[r2SCAN with HSE06 band edges] fluorite calcium difluoride, Zr dopant on a Ca site (Zr_Ca), μ_i = μ_i(pure element) for every species (remark: not checked against measurements): formation energy with Fermi level in mid gap = -0.15 eV, most stable charge with Fermi level in mid gap = 2 e
[r2SCAN on r2SCAN+rVV10 geometries] hydroxylated wurtzite ZnO(0001), with 5.6 bridging OH per nm², surface O atom (bonded to H and 2 Zn; donating an H bond to F; 0.2 Å above the adsorbate-free surface's top heavy atom) beside reacted HF (split into F (on Zn) and H (on O)), coverage 0.92 per nm² (remark: the slab has an unscreened polarization field; other products may be lower): Bader charge of O (ground state) = -1.31 e, Bader charge of O (with the core hole, counting its charge) = -0.81 e
[r2SCAN+rVV10] Al on free-standing 1L h-BN with an H-passivated single-ring hexavacancy, one H on each of its 6 edge atoms, at the site where it adsorbs: Bader charge of Al = 0.50 e, Hirshfeld moment of Al = 0.45 μB, net spin moment = 1 μB, shortest Al-N distance = 2.33 Å, shortest Al-B distance = 2.42 Å
[r²SCAN] amorphous In-Ga-Zn oxide (In:Ga:Zn = 3:1:1), O atom (neighbours In at 2.11 Å (which has 5 O), In at 2.13 Å (6 O), In at 2.26 Å (7 O), In at 2.31 Å (6 O); 2.81 Å from the defect) at an O vacancy (charge +1; the missing O was bonded to 3 In; nearest metals In at 2.0 Å, In at 2.1 Å, In at 2.3 Å, In at 3.3 Å and Ga at 3.6 Å) (remark: not checked against measurements; a learned potential made the glass; it may ionize in a larger cell; this form is never the stable one in HSE06): isotropic ¹⁷O hyperfine coupling = -31.7 MHz, principal ¹⁷O hyperfine value (smallest in size) = -27.0 MHz, principal ¹⁷O hyperfine value (middle in size) = -27.0 MHz, principal ¹⁷O hyperfine value (largest in size) = -41.1 MHz